According to PBEsol, the (10-10) surface plane of ZrCoZn (P-62m) (5.9 Å thick layer) has a surface energy γ of 2.19 J/m^2.

At the r2SCAN level, the (110) surface of ScHfCu (I4mm) (4.4 Å film) shows a surface energy γ of 1.46 J/m^2.

At the EAM (force field) level, the (10-10) surface plane of Ti5Ta (P-62m) (13.0 Å thick layer) shows a surface energy γ of 1.45 J/m^2.

According to PBEsol+D3(BJ), the (110) surface plane of KO (Cmce) (9.6 Å thick layer) (remark: doubtful: it includes the strain energy of another functional's geometry) has a surface energy γ of 0.57 J/m^2.

According to LDA, the (010) surface of Sr5SnSe6 (C2/m) (6.5 Å film) (remark: doubtful: it includes the strain energy of another functional's geometry) has a surface energy γ of 0.99 J/m^2.

According to r2SCAN+D4+SOC, the (110) surface of In2SbSe (P4/mmm) (11.9 Å film) (remark: doubtful: it includes the strain energy of another functional's geometry) has a surface energy γ of 0.38 J/m^2.

According to r2SCAN+SOC, the (110) surface plane of Ti3MoCu2 (P4/mmm) (8.9 Å thick layer) has a surface energy γ of 2.08 J/m^2.

At the HSEsol level, the (100) surface plane of VGe2 (I4/mmm) (6.5 Å thick layer) (remark: doubtful: it includes the strain energy of another functional's geometry) shows a surface energy γ of 2.00 J/m^2.

According to PBEsol, the (001) surface plane of HfNbSn (I4/mmm) (15.2 Å thick layer) has a surface energy γ of 1.28 J/m^2.

According to r2SCAN, the (110) surface of Ta3Cr (P4/mmm) (4.5 Å film) has a surface energy γ of 2.73 J/m^2.

At the PET-OMat-S (machine-learned potential) level, the (11-20) surface plane of WMoCr (P3m1) (8.6 Å thick layer) shows a surface energy γ of 3.00 J/m^2.

According to r2SCAN, the (010) surface of HfCoSi (Pnma) (5.7 Å film) has a surface energy γ of 2.60 J/m^2.

At the PET-OMat-S (machine-learned potential) level, the (001) surface of Nb2Cu (P4/nmm) (9.0 Å film) shows a surface energy γ of 2.51 J/m^2.

According to HSE06, the (10-10) surface plane of NiAs-type PdTe (10.8 Å thick layer) (remark: doubtful: it includes the strain energy of another functional's geometry) has a surface energy γ of 0.40 J/m^2.

At the PBEsol level, the (001) surface plane of PtPS (P213) (8.7 Å thick layer) shows a surface energy γ of 0.47 J/m^2.

According to r2SCAN, the (100) surface of BZrN2Cl (I-4m2) (7.8 Å film) has a surface energy γ of 0.68 J/m^2.